Al1 O4 V1 in F-43m by BLYP+U => calculated VBM–CBM gap 3.23 eV
As2 Bi3 Ga1 In4 in R3m, cell parameters taken from In4GaAs2Sb3 by HISS => calculated VBM–CBM gap 0.00 eV
Al2WO6 in P-31m, -3.6% biaxial strain in the (0001) plane by DD-r2SCANH => calculated VBM–CBM gap 4.81 eV
BeZnSe2 in Pna21, at 6 GPa by HSE06 hybrid DFT => calculated VBM–CBM gap 3.86 eV
Ag3 Ni2 in R-3m by HISS => calculated VBM–CBM gap 0.00 eV
Ir1 Sb1 Se1 in Pmn2_1 by HSE06 hybrid DFT => calculated VBM–CBM gap 0.84 eV
Cd1 Mg1 Te4 Zn2 in Amm2 by r2SCANh => calculated VBM–CBM gap 2.22 eV
Mo1 Ta2 Ti1 in F-43m, cell parameters taken from TiV2Mo by DFT-LDA => calculated VBM–CBM gap 0.00 eV
Co1 Mn1 in Pmma, at p = 4 GPa by DFT (PBEsol) => calculated VBM–CBM gap 0.00 eV
Ba2 O9 Sn2 Sr1 Ti1 in P-3m1 by HSE06 hybrid DFT => calculated VBM–CBM gap 4.63 eV
BaAs in P-62m, on the lattice of BaSb by HSE06 hybrid DFT => calculated VBM–CBM gap 0.84 eV
Cd4SSeTe2 in I-42m by revPBE0 => calculated VBM–CBM gap 2.02 eV